LiAlB2O5 (C2/c): calculated and measured properties

### Density
| source | value | notes |
|---|---|---|
| r2SCAN meta-GGA | 2.23 g/cm³ | calculated |
| expt. | 2.229 g/cm³ | X-ray density, powder XRD |